compound, space group, functional, result
Sr2RhIr2, Immm, r2SCAN, stiffness coefficient c44 27.6 GPa; stiffness coefficient c55 22.8 GPa; stiffness coefficient c66 47.0 GPa
monoclinic Ba6As3IBr2, No. 12, r2SCAN+rVV10, unsigned quadrupole coupling constant (QCC) of Br 10.7 MHz; highest Br NQR frequency 5.41 MHz
trigonal GaKAsH, No. 156, r2SCAN, theoretical minimum vertical gap between the valence and conduction bands 1.51 eV
C20H15OPS2, P-1, r2SCAN+rVV10, energy separation between the two highest valence bands 0.29 eV
monoclinic U3Na9Si4O20F2, No. 10, r2SCAN+U, U 6d PDOS per atom integrated over occupied states 1.7; occupied U 6d band centre relative to the VBM -5.09 eV; U 5f PDOS per atom integrated over occupied states 2.5; occupied U 5f band centre relative to the VBM -3.23 eV; Si 3p PDOS per atom integrated over occupied states 0.9; occupied Si 3p band centre relative to the VBM -5.81 eV
monoclinic FeRb3O3, No. 12, r2SCAN+U, mean Bader charge on rubidium atoms 0.82 e; mean Bader charge on iron atoms 1.66 e; mean Bader charge on oxygen atoms -1.37 e
monoclinic RuSrO3, No. 15, r2SCAN, Ru 4d PDOS per atom integrated over occupied states 5.9; centre of gravity of the occupied Ru 4d states with respect to the Fermi energy -3.90 eV; O 2p PDOS per atom integrated over occupied states 5.0; centre of gravity of the occupied O 2p states with respect to the Fermi energy -4.53 eV
monoclinic Cm(CN2)Cl, No. 11, r2SCAN, electron density-of-states effective mass 12 m0; N_c at room temperature 1.1e+21 cm⁻³; splitting between the lowest CB and the next like-spin CB 0.00 eV; hole effective mass 2.6 m0; hole density-of-states effective mass 6.5 m0; valence band effective density of states N_v at room temperature 4.2e+20 cm⁻³